With r2SCAN, we obtain for the (101) surface of ErWC2 in Pnma a surface energy of 2.09 J/m². With r2SCAN, we obtain for the (110) facet of Zr3Sb in I-4, #82 a surface energy of 1.45 J/m². Calculations on the (001) facet of Hf4AlN2 in Cmcm, #63 with PBEsol yield a surface energy of 2.11 J/m². Calculations on the (10-10) facet of Ti5Mn7 in P-3m1, #164 with r2SCAN yield a surface energy of 2.11 J/m². Calculations on the (10-1) facet of ordered CdSiSb0.5As1.5 in C2, #5 with r2SCAN+rVV10 yield a surface energy of 0.79 J/m². With r2SCAN+rVV10, we obtain for the (211) surface of CsSH in I4/m a surface energy of 0.27 J/m². Calculations on the (010) surface of LaSc11Al12N24 in Pm with r2SCAN yield a surface energy of 1.53 J/m². Calculations on the (301) facet of HfZr4O in C2/c, #15 with r2SCAN+rVV10 yield a surface energy of 2.11 J/m². With r2SCAN, we obtain for the (001) facet of Ba4AlSi3 in Pmm2, #25 a surface energy of 0.28 J/m². Calculations on the (10-1) facet of Sr2SiS4 in P21/m, #11 with r2SCAN+rVV10 yield a surface energy of 0.43 J/m². With r2SCAN+rVV10, we obtain for the (101) surface of SrCaGe in Pnma a surface energy of 0.84 J/m². With r2SCAN+rVV10, we obtain for the (11-1) surface of Sc5Ge2 in C2/c a surface energy of 1.51 J/m². With r2SCAN+U, we obtain for the (11-1) facet of Ni15RhSi8O32 in P-1, #2 a surface energy of 1.92 J/m². With r2SCAN+rVV10, we obtain for the (010) facet of Gd7Ir2Te2 in Imm2, #44 a surface energy of 0.93 J/m². Calculations on the (11-2) facet of ordered Mg0.0625Zn0.9375GeAs0.5P1.5 in P1, #1 with r2SCAN yield a surface energy of 0.88 J/m². With r2SCAN, we obtain for the (11-22) surface of SrSiTeO6 in P312 a surface energy of 1.05 J/m².